r²SCAN molecular dynamics predicts that one impact of a neutral 25 eV He atom on bare W(100) (incident along the normal, on a line that passes 0.55 Å from W at the top and 1.49 Å from W 1.5 Å below the top, slab at 0 K, depths below the host's highest atom, negative above it) (remark: one trajectory, not a mean) has a kinetic energy of the projectile at t = 0.4 fs of 24.97 eV, a kinetic energy of the projectile at t = 2.2 fs of 24.90 eV, a kinetic energy of the projectile at t = 4.1 fs of 24.74 eV, a kinetic energy of the projectile at t = 6 fs of 23.71 eV, a kinetic energy of the projectile at t = 8.5 fs of 6.49 eV and a kinetic energy of the projectile at t = 11.1 fs of 20.68 eV.